Calculated properties

Cs2CoPt2Se4 (Fmmm)
functional: r²SCAN+rVV10
mean electron effective mass: 2.60 m_e